First-principles data

monoclinic HfO2 (space group P21/c), N on O's site, on the O site with 3 Hf neighbours at a mean 2.08 Å, net spin 1 μB at charge +2 and 0 μB at charge +1, in a metastable form at charge +1 by r²SCAN + one-dimensional multiphonon theory with HSE06 coupling (remark: it has rearranged away from the named sites; one charge is never the lowest (negative U); other routes probably dominate; such values missed their lab check badly, and real capture can be far faster) -> direct multiphonon electron capture cross-section at 300 K, charge state +2 5.6e-24 cm²
organosilicate glass (SiCOH) with one methyl group to each Si (modelled as Si22C22O33H66), reaction Si-CH3 + H2O → Si-OH + CH4 of one molecule with one Si-CH3 bond, at one 1.84 Å bond picked as typical, with the attacked Si bonded to 3 O and 1 C, and the leaving C to 3 H and 1 Si at angles of 109°, 111° and 113° to the bond by rev-vdW-DF2 on r²SCAN+rVV10 geometries (remark: the same calculation in r2SCAN+rVV10 missed its lab check on reaction energies; the glass is a bond-switching model) -> ΔE_rxn (vs. free molecule + empty glass, by-product removed to the gas phase, negative = favourable) -1.07 eV
gas-phase dissociative ionization e⁻ + B(OiPr) → B + OiPr⁺ (rearranged) + 2 e⁻ by PBE0-D3(BJ)//ωB97X-D3(BJ) (remark: not checked against measurements) -> 0 K thermochemical threshold energy 11.86 eV
gas-phase dissociative ionization e⁻ + HfCpMe → HfMe⁺ + Cp + 2 e⁻ by ωB97M-V//ωB97X-D3(BJ) (remark: not checked against measurements; spin-contaminated) -> 0 K thermochemical threshold energy 10.74 eV
(111)-oriented TiN with O on every N site of the next growth layer and H attached to one of every three such O atoms, Br atom (bonded to Hf; accepting an H bond from O; one of 4 alike) of intact adsorbed HfBr4, coverage 1.08 per nm² by PBEsol ΔSCF on r²SCAN+rVV10 geometries (remark: not checked against measurements; an idealized termination) -> Br 3d5/2 BE shift (after adding the work function of the surface without adsorbates, reference: Br attached to Hf in HfBr4 vapor) -3.63 eV
Rb + Au system (two neutral atoms in free space), lowest electronic state found by scalar-relativistic r²SCAN -> highest occupied molecular orbital energy at a separation of 1.4 Å -3.27 eV, highest occupied molecular orbital energy at a separation of 1.5 Å -3.29 eV, highest occupied molecular orbital energy at a separation of 1.6 Å -3.36 eV, highest occupied molecular orbital energy at a separation of 1.8 Å -3.60 eV, highest occupied molecular orbital energy at a separation of 2 Å -3.91 eV, highest occupied molecular orbital energy at a separation of 2.2 Å -4.17 eV
SiO2 on (001) silicon (model 3), Si dangling bond (backed by three Si, a centre of the Pb family) with added Cl near the interface, 0.9 Å into the Si from interface 1 by HISS (remark: one site in one model; the site was built around H, so may be tight; a lower structure may be missing; not checked against measurements) -> passivation reaction energy ΔEr (products minus reactants, Cl2 molecules as the atom reservoir, EF at mid-gap of Si) -2.65 eV, HCl passivation energy E_pass with 1/2 H2 evolved (EF = Ev + Eg/2 of Si, exothermic if negative) -1.63 eV
elementary step CH3C(O)O* + O* → CH2C(O)O* + OH* on Ir(111) by harmonic transition-state theory on rev-vdW-DF2 (remark: this method missed its lab check on barriers) -> log10 of the forward rate constant in site⁻¹ s⁻¹ at 200 °C and unit coverages -5.8, log10 of the forward rate constant in site⁻¹ s⁻¹ at 300 °C and unit coverages -2.7, log10 of the forward rate constant in site⁻¹ s⁻¹ at 400 °C and unit coverages -0.5, log10 kb (s⁻¹ per site, unit coverages) at 300 °C 3.9
amorphous In-Ga oxide (In:Ga = 1:1), O atom (neighbours Ga at 1.90 Å (which has 4 O), Ga at 1.96 Å (4 O), In at 2.27 Å (5 O), In at 2.32 Å (5 O); 2.5 Å from the defect) at an O vacancy (charge +2; the missing O was bonded to 1 In and 2 Ga; nearest metals In at 2.1 Å, Ga at 2.2 Å, Ga at 2.3 Å, Ga at 2.7 Å and Ga at 3.2 Å) by r²SCAN ΔSCF (remark: not checked against measurements; a learned potential made the glass; includes a lasting rearrangement of the glass; without the cell's charged background, about 0.2 eV higher per unit of positive charge) -> O 1s core-level shift (CLS) from the mean O binding energy in the pristine film 0.84 eV
OsO4 adsorption complex on clean Cu(111), coverage 1.14 per nm², intact by r²SCAN+rVV10 -> shortest bond length between an Os atom of the adsorbate and an Cu atom of the surface 2.71 angstrom, shortest bond length between an O atom of the adsorbate and an Cu atom of the surface 2.05 angstrom, largest change in Os-O bond length on adsorption 0.169 angstrom
O-deficient, Ga-doped monoclinic Hf0.5Zr0.5O2 (P21/c), 12.5% of cation sites holding Ga and 3.12% of O sites empty for charge neutrality, clamped to the polar phase's (111) plane at +2% biaxial strain, in its own lowest orientation, one quasi-random Hf14Zr14Ga4O62 cell by r2SCAN meta-GGA (remark: not checked against measurements) -> shortest cell edge in the pseudocubic setting 4.931 angstrom, pseudocubic lattice parameter bpc, with apc ≤ bpc ≤ cpc 5.153 angstrom, largest of the three pseudocubic cell lengths 5.322 angstrom
electron-impact dissociative attachment of COBr2 gas forming CBr2 and O⁻ by CCSD(T)//ωB97X-D3(BJ) (remark: not checked against measurements) -> 0 K thermochemical threshold energy 5.78 eV
EtOH adsorbed on bare α-Al2O3(0001), coverage 0.73 per nm², intact by RPA+rSE@PBEsol//r²SCAN+rVV10 -> binding energy to the surface (negative if bound) -1.70 eV
AlHI2 adsorbed on Al-terminated γ-TiAl(110) by optB88-vdW//rev-vdW-DF2 (remark: the same calculation in rev-vdW-DF2 missed its lab check) -> ΔE_ads (negative for stable adsorption) -2.25 eV, reaction energy of formation from solid aluminum, gaseous HI and gaseous H2 -3.88 eV
second intermediate in the aqueous cleavage of the Si-N bond of SiCl(OH)2-NHSiH3 (a cluster model of nitride with leftover Cl) by H3PO4, 3 further explicit waters, etchant at 1 mol/L, associative path; at this point: adduct by B3LYP-D4/C-PCM -> Si-N bond distance (bond to the leaving group) 1.959 angstrom
amorphous SiO2 with 4.1 OH per nm², C atom (in a molecule with no bond to the surface; bonded to 2 H, O and C; C-O 1.43 Å, C-C 1.51 Å; one of 2 alike) of intact adsorbed (3-aminopropyl)triethoxysilane, coverage 0.69 per nm² by r²SCAN ΔSCF on r²SCAN+rVV10 geometries (remark: its lab check passed, but had no case like this; one small patch, and a learned potential made the glass; the surface is metastable, as it has a lower form) -> EB(C 1s) (adsorbate-free surface E_vac = 0, calibrated to one experimental line) 292.49 eV
H2O adsorbed on fluorinated anatase TiO2(001), with 4.7 terminal F per nm², coverage 0.78 per nm², intact by HSE06-D3//r²SCAN+rVV10 (remark: not checked against measurements; the real surface's reconstruction is left out) -> binding energy to the surface (negative if bound) -0.78 eV
a-In2O3, In atom (neighbours O at 2.02, 2.11, 2.16, 2.20 and 2.47 Å; nearest metal In at 3.12 Å; 2.2 Å from the defect) at an O vacancy (charge +2; the missing O was bonded to 4 In; nearest metals In at 2.2 Å, In at 2.5 Å, In at 2.9 Å, In at 3.0 Å and In at 3.6 Å) by r2SCAN meta-GGA (remark: not checked against measurements; a learned potential made the glass; without the cell's charged background, about 0.2 eV higher per unit of positive charge; with the core hole its sign may differ) -> initial-state chemical shift of the In 1s binding energy from its mean in the defect-free film 0.96 eV, initial-state In 1s core-level binding energy shift relative to the same atom in the defect-free structure 0.69 eV
gas-phase reaction Al(N(CH3)2)I2 → Al(N(CH3)2)I + I by r²SCAN-D4//PBE0-D3(BJ) (remark: not checked against measurements) -> ΔH_rxn at 298 K 327.6 kJ mol⁻¹
N-decorated O vacancy near the interface of amorphous SiO2 on amorphous InGaZnO4 (interface model 2), 1.7 Å into the amorphous SiO2 from interface 1 by r2SCAN meta-GGA (remark: one site in one model; not checked against measurements) -> binding energy Eb referenced to an isolated N atom, positive for a bound state, with the defect charge unchanged at 0 5.68 eV, E_bind of N (isolated-atom reference, positive = stable against loss of the atom), EF at the amorphous InGaZnO4 CBM 5.68 eV
gaseous CoBr(CO)3⁻, doublet, anion of: bromotricarbonylcobalt by ωB97X-D3(BJ) -> Co Hirshfeld charge -0.11 e, Br Hirshfeld charge -0.47 e, minimum Hirshfeld charge on a single CO ligand -0.16 e, highest Hirshfeld charge on any carbonyl ligand -0.10 e, integrated spin density on the Co atom (Hirshfeld partitioning) 1.07, integrated spin density on the Br atom (Hirshfeld partitioning) 0.06
formation of NH2* and H* from NH3* on the Mo(110) slab with Cp preadsorbed at a surface density of 2.3 nm⁻², 1.75 nm² cell by r²SCAN+rVV10//rev-vdW-DF2 (remark: the same calculation in rev-vdW-DF2 missed its lab check on clean surfaces' barriers) -> ETS − EIS, with the adsorbed reactant as initial state 0.66 eV, reverse reaction barrier with respect to separately adsorbed products 1.77 eV
indium gallium zinc oxide (space group R3m, rhombohedral), Fe_Zn defect, ordered model, charge +1, 5 unpaired electrons, no free-carrier scattering, 1e20 defects/cm³, averaged over directions by PBEsol (partly with r²SCAN force constants) + T-matrix and Boltzmann transport (remark: the same calculation in r2SCAN missed its lab check on dopants that give free carriers; the defect's scattering is probably a little low; leaves out scattering by the defect's spin or reorientation; the real, disordered material conducts heat much less well) -> lattice thermal conductivity at 300 K with defect scattering from force-constant changes only 22.5 W m⁻¹ K⁻¹
the reaction cyclo[C(CH3)CH2CH2CH2CH2]* → cyclo[C(CH3)CH2CH2CH2CH]* + H* on Rh(211) by optB88-vdW//rev-vdW-DF2 (remark: the same calculation in rev-vdW-DF2 missed its lab check) -> ETS − EIS, with the adsorbed reactant as initial state 0.03 eV